{"formula": "(110) BeGeAsP surface", "sg": "I212121, #24", "case": "terminated by P over BeGe, from the bulk band edges", "xc": "r²SCAN", "EA [eV]": 4.36}
{"formula": "(011) Y5La11O24 surface", "sg": "C2, #5", "case": "terminated by 3 O over 3 O and O, from the bulk band edges", "xc": "r²SCAN", "EA [eV]": 1.75}
{"formula": "(100) IrSr2O5 surface", "sg": "Pnma, #62", "case": "terminated by half a layer of O over Sr, O and SrIrO2, from the bulk band edges", "xc": "r²SCAN", "EA [eV]": 4.01}
{"formula": "Zr2Ni2GaBi", "sg": "I-42d", "case": "(101) surface, ending in half a plane of Ni over ZrBi, Ni and ZrGa, from the bulk band edges", "xc": "r²SCAN", "EA [eV]": 3.67}
{"formula": "(111) Ca5SrO6 surface", "sg": "C2/m, #12", "case": "terminated by Ca2O2 over SrCaO2, from the bulk band edges", "xc": "HSE06", "EA [eV]": -0.29}
{"formula": "(011) C12H10N2O4SZn surface", "sg": "C2/c, #15", "case": "terminated by H (out of CH3) over N (out of HNO), CH (out of C2H), C (out of C2H), H, HO (out of HNO), CH2 (out of CH3) and H, from the bulk band edges", "xc": "r2SCAN+rVV10", "EA [eV]": 4.06}
{"formula": "Sr2P4O12·6H2O", "sg": "P-1", "case": "(100) surface, ending in Sr over O, from the bulk band edges", "xc": "r²SCAN", "EA [eV]": 0.92}
{"formula": "(001) YPS surface", "sg": "Pnma, #62", "case": "terminated by S over S and Y, from the bulk band edges", "xc": "r²SCAN", "EA [eV]": 5.12}
{"formula": "(001) AuSbTe surface", "sg": "C2/c, #15", "case": "terminated by Sb over Au, from the bulk band edges", "xc": "HSE06", "EA [eV]": 4.63}
{"formula": "(01-12) 21R-SiC surface", "sg": "R3m, #160", "case": "terminated by C over Si and C, from the bulk band edges", "observed": "SiC (phase not stated): electron affinity 4 eV", "xc": "r²SCAN", "EA [eV]": 3.92}
{"formula": "(010) Bi2LaSrS6 surface", "sg": "P21/c, #14", "case": "terminated by S over S (out of BiS), Bi (out of BiS) and S, from the bulk band edges", "xc": "HSE06", "EA [eV]": 3.85}
{"formula": "Sc2IrO6", "sg": "P42/mnm", "case": "(110) surface, ending in O over 2 O, from the bulk band edges", "xc": "HSE06", "EA [eV]": 6.50}